Computed values

r2SCAN+rVV10 predicts that Pd7In3 (C2/m) has a work of adhesion to SrTiO3(001) by r2SCAN+rVV10 of 1.08 J/m² and a wetting ratio with SrTiO3(001) by r2SCAN+rVV10 of 0.33.